First-principles data

* adsorbate-free Co(0001) surface, ordered monolayer of the amine C4H11N (R-NH2 → RNH2*, R = butyl), 3.81 molecules per nm², 1 per cell: r2SCAN+rVV10 on rev-vdW-DF2 geometries (remark: not checked against measurements; uncertain by about 0.2 μB) m_spin(coated FM slab) − m_spin(uncoated FM slab) -0.1 μB per molecule